Simulation summary

With PW6B95-D3(BJ)//ωB97X-D3(BJ), we obtain for an intermediate complex in the ligand exchange GaH(C<sub>2</sub>H<sub>5</sub>)<sub>2</sub> + BH<sub>3</sub> → GaH<sub>2</sub>(C<sub>2</sub>H<sub>5</sub>) + BH<sub>2</sub>CH<sub>2</sub>CH<sub>3</sub> in the gas phase (singlet state, old and new bonds both present) (remark: not checked against measurements) a relative enthalpy at 298 K (vs. separated reactants) of -123.1 kJ/mol.
Calculations on a gas-phase intermediate of the ligand exchange TaBr<sub>5</sub> + Al(N(CH<sub>3</sub>)<sub>2</sub>)3 → Ta(N(CH<sub>3</sub>)<sub>2</sub>)Br<sub>4</sub> + Al(N(CH<sub>3</sub>)<sub>2</sub>)2Br (singlet state, old and new bonds both present) with PBE0-D3(BJ)//ωB97X-D3(BJ) (remark: not checked against measurements) yield a relative enthalpy at 298 K (vs. separated reactants) of -138.0 kJ/mol.
With r2SCAN-D4//ωB97X-D3(BJ), we obtain for the reactant complex of the gas-phase abstraction Rh(C2H4)2(acac) + Cl → Rh(CH3C(O)CHC(CH2)O)(C2H4)2 + HCl (doublet; acac: acetylacetonate) (remark: not checked against measurements) a relative enthalpy at 298 K (vs. separated reactants) of -193.5 kJ/mol.
With ωB97M-V//ωB97X-D3(BJ), we obtain for the reactant complex of the gas-phase oxidative addition Rh(EtCp)(CO) + SiH2Cl2 → RhH(SiHCl2)(EtCp)(CO) (singlet) (remark: not checked against measurements) a relative enthalpy at 298 K (vs. separated reactants) of -80.7 kJ/mol.
Calculations on the encounter complex in the gas-phase protolytic reaction of Ta(CH<sub>3</sub>O)(CH<sub>3</sub>)<sub>2</sub>Cl<sub>2</sub> with CH<sub>3</sub>OH yielding Ta(CH<sub>3</sub>O)<sub>2</sub>(CH<sub>3</sub>)Cl<sub>2</sub> and CH<sub>4</sub> (calculated as a singlet) with PW6B95-D3(BJ)//ωB97X-D3(BJ) (remark: not checked against measurements) yield a relative enthalpy at 298 K (vs. separated reactants) of -30.6 kJ/mol.
With PW6B95-D3(BJ)//ωB97X-D3(BJ), we obtain for the product complex of the gas-phase ligand exchange Rh(Me-amd)(CO)2 + SiH2Cl2 → RhCl(CO)2 + SiH2ClN(C(CH3)(NCH3))(CH3) (singlet; Me-amd: N,N'-dimethylacetamidinate) (remark: not checked against measurements) a relative enthalpy at 298 K (vs. separated reactants) of -78.1 kJ/mol.
Calculations on the complex of InCl<sub>2</sub>I with SiH<sub>2</sub>ClI formed when InCl<sub>3</sub> and SiH<sub>2</sub>I<sub>2</sub> exchange ligands in the gas phase (calculated as a singlet) with PBE0-D3(BJ)//ωB97X-D3(BJ) (remark: not checked against measurements) yield a relative enthalpy at 298 K (vs. separated reactants) of -80.6 kJ/mol.
With PW6B95-D3(BJ)//ωB97X-D3(BJ), we obtain for the product complex of the gas-phase protolysis Cu(dmap)2 + HCOOH → Cu(HCOO)(dmap) + Hdmap (doublet; Hdmap: 1-dimethylamino-2-propanol, dmap: 1-dimethylamino-2-propoxide) (remark: not checked against measurements) a relative enthalpy at 298 K (vs. separated reactants) of -105.8 kJ/mol.
With PBE0-D3(BJ)//ωB97X-D3(BJ), we obtain for an intermediate of the gas-phase ligand exchange PtH(CH3)(cod) + SiH4 → PtH2(cod) + SiH3CH3 (singlet, whose only reacting bonds are the old Pt-C and the new Pt-H; cod: 1,5-cyclooctadiene) (remark: not checked against measurements) a relative enthalpy at 298 K (vs. separated reactants) of -17.0 kJ/mol.
Calculations on the complex of WH<sub>4</sub>Cl with AlH<sub>2</sub>Cl formed when WH<sub>3</sub>Cl<sub>2</sub> and AlH<sub>3</sub> exchange ligands in the gas phase (multiplicity: doublet) with PBE0-D3(BJ)//ωB97X-D3(BJ) (remark: not checked against measurements; strong spin-orbit coupling is left out) yield a relative enthalpy at 298 K (vs. separated reactants) of -203.4 kJ/mol.
With PW6B95-D3(BJ)//ωB97X-D3(BJ), we obtain for an intermediate species in the vapor-phase oxidative addition W(CO)<sub>5</sub> + GeH<sub>4</sub> → WH(GeH<sub>3</sub>)(CO)<sub>5</sub> (singlet state, old and new bonds both present) (remark: not checked against measurements) a relative enthalpy at 298 K (vs. separated reactants) of -88.1 kJ/mol.
Calculations on the exit-channel complex of the protolysis MoH(O)<sub>2</sub>Cl(g) + H<sub>2</sub>(g) → MoH<sub>2</sub>(O)<sub>2</sub>(g) + HCl(g) (calculated as a singlet) with PW6B95-D3(BJ)//ωB97X-D3(BJ) (remark: not checked against measurements) yield a relative enthalpy at 298 K (vs. separated reactants) of 114.7 kJ/mol.
With PBE0-D3(BJ)//ωB97X-D3(BJ), we obtain for the reactant complex of the gas-phase protolysis Cu(P(CH3)3)(acac) + N2H4 → Cu(P(CH3)3)(NH2NH) + Hacac (singlet; Hacac: acetylacetone (enol), acac: acetylacetonate) (remark: not checked against measurements) a relative enthalpy at 298 K (vs. separated reactants) of -44.9 kJ/mol.
Calculations on the reactant-side complex in the gas-phase protolytic ligand exchange HfI<sub>4</sub> + CH<sub>3</sub>C(O)OH → Hf(CH<sub>3</sub>C(O)O)I3 + HI (calculated as a singlet) with ωB97M-V//ωB97X-D3(BJ) (remark: not checked against measurements) yield a relative enthalpy at 298 K (vs. separated reactants) of -84.5 kJ/mol.
With ωB97M-V//ωB97X-D3(BJ), we obtain for the reactant complex of the gas-phase abstraction Rh(EtCp)(cod) + OH → Rh(cyclo[CH2CH2CHCHCH2CHCHCH])(EtCp) + H2O (doublet; cod: 1,5-cyclooctadiene) (remark: not checked against measurements) a relative enthalpy at 298 K (vs. separated reactants) of -71.2 kJ/mol.
Calculations on the Ti(CH3)Cl3···(CH3)2NNH2 reactant complex on the gas-phase protonolysis pathway to Ti(CH3N(CH3)NH)Cl3 + CH4 (singlet) with PW6B95-D3(BJ)//ωB97X-D3(BJ) (remark: not checked against measurements) yield a relative enthalpy at 298 K (vs. separated reactants) of -65.2 kJ/mol.